Computed values

crystal; space group; functional; result
PtSb2; Pnnm; r²SCAN; "imaginary part of the interband dielectric function at 3 eV 24; imaginary part of the interband dielectric function at 5 eV 8.6"
Sn4SbAsTe2; P2/m; r2SCAN+rVV10; "imaginary part of the interband dielectric function at 3 eV 12; imaginary part of the interband dielectric function at 5 eV 2.7"
Chevrel-phase NdMo6S8; -; r²SCAN; "imaginary part of the interband dielectric function at 3 eV 14; imaginary part of the interband dielectric function at 5 eV 11"
SrAg2InGa; Imm2; r²SCAN; "imaginary part of the interband dielectric function at 0.5 eV 26; imaginary part of the interband dielectric function at 0.75 eV 32; imaginary part of the interband dielectric function at 1 eV 23; imaginary part of the interband dielectric function at 1.25 eV 19; imaginary part of the interband dielectric function at 1.5 eV 25; imaginary part of the interband dielectric function at 2 eV 19"
SrIrSiN; P4/nmm; r²SCAN; "imaginary part of the interband dielectric function at 0.5 eV 5.0; imaginary part of the interband dielectric function at 0.75 eV 24; imaginary part of the interband dielectric function at 1 eV 15; imaginary part of the interband dielectric function at 1.25 eV 6.2; imaginary part of the interband dielectric function at 1.5 eV 7.1; imaginary part of the interband dielectric function at 2 eV 8.7"
Mg6ZnGa2; C2/m; r²SCAN; "imaginary part of the interband dielectric function at 0.5 eV 128; imaginary part of the interband dielectric function at 0.75 eV 83; imaginary part of the interband dielectric function at 1 eV 59; imaginary part of the interband dielectric function at 1.25 eV 49; imaginary part of the interband dielectric function at 1.5 eV 38; imaginary part of the interband dielectric function at 2 eV 19"
Sr2RhAg2; C2/m; r²SCAN; "imaginary part of the interband dielectric function at 3 eV 8.7; imaginary part of the interband dielectric function at 5 eV 2.8"
Nb3Al3N; Fd-3m; r²SCAN; "imaginary part of the interband dielectric function at 0.5 eV 15; imaginary part of the interband dielectric function at 0.75 eV 23; imaginary part of the interband dielectric function at 1 eV 29; imaginary part of the interband dielectric function at 1.25 eV 26; imaginary part of the interband dielectric function at 1.5 eV 24; imaginary part of the interband dielectric function at 2 eV 28"
Ca2PdSi2; C2/m; r²SCAN; "imaginary part of the interband dielectric function at 3 eV 11; imaginary part of the interband dielectric function at 5 eV 6.2"
LaScS2; R-3m; r²SCAN; "imaginary part of the interband dielectric function at 3 eV 1.7; imaginary part of the interband dielectric function at 5 eV 6.2"
Y2IrZnC; P4/mmm; r²SCAN; "imaginary part of the interband dielectric function at 0.5 eV 27; imaginary part of the interband dielectric function at 0.75 eV 24; imaginary part of the interband dielectric function at 1 eV 23; imaginary part of the interband dielectric function at 1.25 eV 16; imaginary part of the interband dielectric function at 1.5 eV 15; imaginary part of the interband dielectric function at 2 eV 17"
MgHfCo2; P4/mmm; r²SCAN; "imaginary part of the interband dielectric function at 3 eV 12; imaginary part of the interband dielectric function at 5 eV 9.8"